Simulation summary

At the DFT (r2SCAN) level, orthorhombic Ga2AlN3 [Imm2] (remark: signs depend on the cell's orientation) shows a r23^ion of -0.72 pm/V, a r51^ion of 0.69 pm/V, a r42^ion of -0.70 pm/V, a r13^ion of 0.63 pm/V and a r33^ion of -0.02 pm/V.
At the DFT (r2SCAN) level, monoclinic Cu2SiS3 [Cc] (remark: signs depend on the cell's orientation) shows a r51^ion of -0.47 pm/V.